First-principles data

CsRb2RuCl6 (R-3m, rhombohedral) | r²SCAN+rVV10 | calculated band gap E_g: 0.52 eV